DFT results

## InGaZnO4 quenched into the amorphous state at 3 K ps⁻¹, O atom (bonded to 1 In and 3 Zn; 3.51 Å from the defect) at an O vacancy holding one H (charge -1; as H on metal; the missing O was bonded to 1 Ga and 3 Zn; nearest metals Zn at 2.0 Å, Ga at 2.0 Å, In at 2.1 Å, Zn at 2.8 Å and Ga at 2.9 Å)
HSE06 on r2SCAN geometries results
remark: such values missed their lab check; a learned potential made the glass; metals trap two of the electrons, and in HSE06 such forms are almost never as stable as charge +1
¹⁷O C_Q: 4.13 MHz

## amorphous gallium-zinc oxide (5:1 Ga:Zn), O atom (bonded to 2 Ga at 1.80 to 1.82 Å), quenched structure 2, no defects
DFT-r2SCAN results
remark: such values missed their lab check; a learned potential made the glass
¹⁷O C_Q: 4.92 MHz
electric-field-gradient (EFG) asymmetry η: 0.65

## InMe3 adsorbed on α-cristobalite SiO2(101) with 4.9 single silanols per nm², associative (non-dissociative) adsorption at 0.61 nm⁻²
r2SCAN+rVV10 results
net QTAIM charge of the adsorbate: 0.01 e
VL shift upon adsorption: -0.07 eV

## gas-phase reaction Zr(OMe)4 + H2O → Zr(OH)(OMe)3 + MeOH
PBE0-D3(BJ) results
imaginary frequency of the transition state (absolute value): 771 cm^-1
TS O-H bond distance (cleaving bond): 1.214 angstrom
TS Zr-O bond distance (cleaving bond): 2.187 angstrom
r‡(O···H), forming: 1.184 angstrom
r‡(Zr···O), forming: 2.224 angstrom

## bare AlN(10-10), C atom (in C6H18HfN3; bonded to 3 H and N; C-N 1.48 Å; one of 5 alike) of the adsorbed product of the step Hf(NMe2)4 → Hf(NMe2)3* + NMe2*, coverage 1.08 per nm²
r2SCAN ΔSCF on r2SCAN+rVV10 geometries results
remark: its lab check passed, but had no case like this; the product may have lower forms
binding energy E_b of the carbon 1s level with respect to the vacuum level of the surface without adsorbates (calibrated to one measured line): 290.85 eV

## wurtzite AlN with 4.17% In and 4.17% Gd on the cation sublattice, σ = 0, monodomain, single SQS configuration, Al44In2Gd2N48
r2SCAN+rVV10 results
remark: not checked against measurements
C11: 368 GPa
C12: 139 GPa
C13: 111 GPa
C33: 353 GPa
C44: 109 GPa

## ordered Hf0.5Zr0.5O2 (#7), Mg_Hf-H_i complex, chemically ordered alloy, most stable configuration at every charge state
DFT-r2SCAN results
remark: the pair may not be bound; not checked against measurements
transition level ε(3−/−) measured from the VBM: 3.61 eV
dε(-1/-3)/dP, referenced to the VBM: 14 meV/GPa
pressure coefficient of E_C − ε(-1/-3): -1 meV/GPa

## gaseous PH2(NHMe), name: (methylamino)phosphine
binary-encounter-Bethe (BEB) theory on Hartree-Fock orbitals with an ωB97M-V threshold results
remark: not checked against measurements
70 eV total electron ionisation (EI) cross-section: 9.41 Å²
100 eV total electron ionisation (EI) cross-section: 9.03 Å²
200 eV total electron ionisation (EI) cross-section: 7.00 Å²
500 eV total electron ionisation (EI) cross-section: 4.03 Å²
1000 eV total electron ionisation (EI) cross-section: 2.43 Å²

## the gas-phase dissociative ionization e⁻ + Al(OMe)3 → Al(OMe)2⁺ + OCH3 + 2 e⁻
PBE0-D3(BJ)//ωB97X-D3(BJ) results
remark: not checked against measurements
reaction threshold energy from thermochemistry at 0 K: 11.54 eV

## single gas-phase pair of neutral Ar and Fe atoms, lowest-energy state found, with respect to the isolated atoms
scalar-relativistic CCSD(T) results
remark: not checked against measurements
E_int at R = 1.1 Å: 46.24 eV
E_int at R = 1.2 Å: 31.31 eV
E_int at R = 1.3 Å: 21.21 eV
E_int at R = 1.4 Å: 14.50 eV
E_int at R = 1.6 Å: 7.022 eV
E_int at R = 1.8 Å: 3.462 eV

## tetragonal HfO2 (P42/nmc) with Zr on 75% of cation sites in a layer-by-layer filling of adjacent cation planes normal to the polar phase's c axis, fully relaxed Zr24Hf8O64 supercell
DFT-r2SCAN results
remark: the same calculation in r2SCAN+rVV10 missed its lab check
orientationally averaged static dielectric constant, clamped cell: 65.8
smallest principal component of the clamped static dielectric tensor: 17.8
middle eigenvalue of the static dielectric tensor at fixed strain: 87.4
largest principal static dielectric constant at fixed strain: 92.1

## diamond cubic Si, As_Si-F_i complex, charge +1, spin 1/2, about Cs symmetry, nucleus: Si with 4 Si at 2.35 to 2.36 Å, 4.4 Å from the atom with the most spin
DFT-HSE06 results
remark: this charge is never the stable one; probably depends on the cell's size; the isotropic part lacks core polarization
isotropic part of the ²⁹Si hyperfine tensor: -22.4 MHz
axial spin-dipolar term b of the ²⁹Si A-tensor (A∥ = a_iso + 2b): -0.21 MHz